r²SCAN+U run on triclinic Co3PbCs2F12 [#2] finished: energy above the ground-state hull = 11 meV per atom, crystal density = 4.97 g cm⁻³, spin-orbit-corrected formation energy per atom = -2.490 eV/atom
r²SCAN+rVV10 shifted to the HSE06 gap run on WMo2Te4Se2 [P3m1] finished: static refractive index n(0) = 3.79, ε∞ = 14.3, optical constant n at 589 nm = 4.62, Δn (long-wavelength limit) = 0.838, birefringence value (Δn) at λ = 589 nm = 1.240, optical absorption edge at 1 μm⁻¹ (direct transitions only) = 1.36 eV